Computed values

Calculations on the Si vacancy at the Si core of the basal 30° Shockley partial in SiC [P63mc] (4H polytype, Burgers vector 1/3⟨1-100⟩, line along ⟨11-20⟩, glide plane (0001), core structure: glide set, with its core atoms paired along the line, one defect per 12.3 Å of line) with r2SCAN meta-GGA (remark: this method missed its lab check in Si; a neighbour fills the vacancy at the core or in the bulk) yield a binding energy to the dislocation (positive = attractive) at a Fermi level 0.44 eV above the VBM of 2.04 eV and a binding energy to the dislocation (positive = attractive) at a Fermi level 2.44 eV above the VBM of 2.59 eV. With r2SCAN meta-GGA, we obtain for Ti interstitial at the interstitial-type Frank partial dislocation in cubic Si [Fd-3m, no. 227] (Burgers vector 1/3⟨111⟩, line along ⟨110⟩, fault plane (111), core structure: 5/7 ring, with every atom fourfold, one defect per 15.4 Å of line) (remark: this method missed its lab check) a binding energy to the dislocation (positive = attractive) at a Fermi level 0.16 eV above the VBM of 0.61 eV and a binding energy to the dislocation (positive = attractive) at a Fermi level 0.42 eV above the VBM of 0.70 eV. With r2SCAN meta-GGA, we obtain for N-site H at a full basal ⟨a⟩ screw dislocation in hexagonal GaN [P63mc, no. 186] (Burgers vector 1/3⟨11-20⟩, line along ⟨11-20⟩, core structure: shuffle set, in the middle of a six-membered ring, one defect per 12.7 Å of line) (remark: this method missed its lab check in Si) a binding energy to the dislocation (positive = attractive) at a Fermi level 0.16 eV above the VBM of 1.76 eV and a binding energy to the dislocation (positive = attractive) at a Fermi level 2.15 eV above the VBM of 2.71 eV. With DFT (PBEsol), we obtain for Mg_Mo at the 71° mixed 1/2⟨111⟩ dislocation in cubic Mo [Im-3m, no. 229] (1/2⟨111⟩(110) slip system, dislocation line along ⟨111⟩, one defect every 8.1 Å along the dislocation) (remark: the same calculation in r2SCAN missed its lab check in other metals) a binding energy to the dislocation (positive = attractive) of 0.50 eV.